Calculated properties

Q: What does r²SCAN+D3(BJ) give for a sheet of SbSeCl in R-3m (1 layer) (remark: doubtful)?
A: The IP is 6.85 eV.

Task: estimate the HSE06 result for the Ag2CaGeS4(1 0 0) surface in I222 (6.8 Å thick film).
Answer: IP 6.44 eV